transition-state theory on r2SCAN+rVV10 run on bare Cu(111), reaction Ru(PhEt)(Et-chd) → Ru(Et-chd)* + PhEt* (Ru(PhEt)(Et-chd) = (1-ethyl-1,4-cyclohexadiene)(ethylbenzene)ruthenium) at a full inhibitor layer of aniline (bound by aniline → C6H6N* + ½ H2; 5.4 per nm²), 1.48 nm² cell, gas at 10 Pa (remark: not checked against measurements; a by-product's leaving isn't counted; a higher saddle may lie on the way; a surface atom is drawn up, over an unknown barrier; from a constrained structure, not a true saddle; the product can fall back, so it assumes a further step that takes 1 s; with estimated vibrations) finished: log10 of the net rate per site in s⁻¹ at 150 °C, ignoring competing reactions = -33.9, log10 of the net rate per site in s⁻¹ at 250 °C, ignoring competing reactions = -29.8, log10 of the net rate per site in s⁻¹ at 350 °C, ignoring competing reactions = -27.0
transition-state theory on ωB97M-V//r2SCAN+rVV10 run on amorphous HfO2 with 6.7 OH per nm², reaction O-H* + InMe3 → O-InMe2* + CH4 (InMe3 = trimethylindium) at a full inhibitor layer of butanethiol (bound by BuSH + OH* → C4H9S* + H2O; 3.3 per nm²), 1.19 nm² cell, gas at 10 Pa (remark: not checked against measurements; one patch of a glass that a learned potential made; with estimated vibrations) finished: log10 of the net rate per site in s⁻¹ at 150 °C, ignoring competing reactions = -0.7, log10 of the net rate per site in s⁻¹ at 250 °C, ignoring competing reactions = -0.9, log10 of the net rate per site in s⁻¹ at 350 °C, ignoring competing reactions = -1.1
transition-state theory on rev-vdW-DF2//r2SCAN+rVV10 run on amorphous SiO2 with a methylated surface, used as a model of SiOCH, having 2.8 Si-CH3 and 1.4 OH per square nanometer, reaction CCTBA → Co2(CO)5(C6H10)* + CO (CCTBA = dicobalt hexacarbonyl tert-butylacetylene), 10 Pa gas pressure, 1.45 nm² cell (remark: this method missed its lab check on sticking probabilities; from a constrained structure, not a true saddle; one patch of a glass that a learned potential made; the slab may have a lower form; with estimated vibrations) finished: log10 of the net rate per site in s⁻¹ at 150 °C, ignoring competing reactions = -14.6, log10 of the net rate per site in s⁻¹ at 250 °C, ignoring competing reactions = -12.4, log10 of the net rate per site in s⁻¹ at 350 °C, ignoring competing reactions = -11.0, log10 of the net rate per site in s⁻¹ at 450 °C, ignoring competing reactions = -9.8
transition-state theory on rev-vdW-DF2//r2SCAN+rVV10 run on bare TiN(100), reaction [C5H7O2]* + Mo(MeCp)(CO)2(NO) → [C5H7O2]Mo(MeCp)(CO)(NO)* + CO (Mo(MeCp)(CO)2(NO) = dicarbonyl(methylcyclopentadienyl)(nitrosyl)molybdenum) at a full inhibitor layer of acetylacetone (enol) (bound by Hacac → C5H7O2* + ½ H2; 3.4 per nm²), less one molecule per cell,, 1.78 nm² cell, gas at 10 Pa (remark: not checked against measurements; an unconfirmed saddle; other bonds change too; with estimated vibrations) finished: log10 of the net rate per site in s⁻¹ at 150 °C, ignoring competing reactions = -23.7
transition-state theory on rev-vdW-DF2//r2SCAN+rVV10 run on bare Ru(0001), reaction [C4H9S]* + TaCl5 → Cl* + [C4H9S]TaCl4 at a full inhibitor layer of butanethiol (bound by BuSH → C4H9S* + ½ H2; 5.7 per nm²), 1.57 nm² cell, gas at 10 Pa (remark: not checked against measurements; from a constrained structure, not a true saddle; the top may be a constrained point on the way into the layer; with estimated vibrations) finished: log10 of the net rate per site in s⁻¹ at 250 °C, ignoring competing reactions = -19.8, log10 of the net rate per site in s⁻¹ at 400 °C, ignoring competing reactions = -15.7, log10 of the net rate per site in s⁻¹ at 550 °C, ignoring competing reactions = -13.0
transition-state theory on optB88-vdW//r2SCAN+rVV10 run on OH-terminated a-MoO3 (4.1 OH/nm²) as a model for molybdenum native oxide, reaction Ru(tmm)(CO)3 → Ru(tmm)(CO)2* + CO (Ru(tmm)(CO)3 = tricarbonyl(trimethylenemethane)ruthenium) at a full inhibitor layer of butylphosphonic acid (bound by BuPO3H2 + OH* → PC4H10O3* + H2O; 3.4 per nm²), less one molecule per cell,, 10 Pa gas pressure, 1.46 nm² cell (remark: not checked against measurements; a structure isn't fully relaxed; from a constrained structure, not a true saddle; one patch of a glass that a learned potential made; the reference layer relaxed to a lower form; with estimated vibrations) finished: log10 of the net rate per site in s⁻¹ at 150 °C, ignoring competing reactions = -16.7, log10 of the net rate per site in s⁻¹ at 250 °C, ignoring competing reactions = -13.4, log10 of the net rate per site in s⁻¹ at 350 °C, ignoring competing reactions = -11.2
transition-state theory on HSE06-D3(BJ)//r2SCAN+rVV10 run on NH2/H-terminated Si(100)-(2×1) (one of each per dimer, all NH2 on the same side of the dimer row), reaction MoCl5 → MoCl5* (in which the surface's Si-Si bond parts), 10 Pa gas pressure, 1.18 nm² cell (remark: r2SCAN+rVV10 missed its lab check on sticking probabilities; includes a rearrangement of the surface; its electronic state is in doubt; other bonds change too; the adsorbed molecule has a nearly broken bond; the product can fall back, so it assumes a further step that takes 1 s; with estimated vibrations) finished: log10 of the net rate per site in s⁻¹ at 150 °C, ignoring competing reactions = -11.9, log10 of the net rate per site in s⁻¹ at 250 °C, ignoring competing reactions = -8.1, log10 of the net rate per site in s⁻¹ at 350 °C, ignoring competing reactions = -7.0, log10 of the net rate per site in s⁻¹ at 450 °C, ignoring competing reactions = -6.2
transition-state theory on optB88-vdW//r2SCAN+rVV10 run on bare W(110), reaction Hf(NMe2)4 → C8H23HfN4* + H* (by C-H scission; Hf(NMe2)4 = tetrakis(dimethylamido)hafnium) at a full inhibitor layer of tris(dimethylamino)(methyl)silane (bound by SiMe(NMe2)3 → SiC5H15N2* + C2H6N*; 1.3 per nm²), 1.48 nm² cell, gas at 10 Pa (remark: not checked against measurements; a product has no bond to the surface, and might desorb; an unconfirmed saddle; assumes that the H is carried off; the inhibitors move aside, over an unknown barrier; with estimated vibrations) finished: log10 of the net rate per site in s⁻¹ at 150 °C, ignoring competing reactions = -15.7, log10 of the net rate per site in s⁻¹ at 250 °C, ignoring competing reactions = -14.0, log10 of the net rate per site in s⁻¹ at 350 °C, ignoring competing reactions = -12.8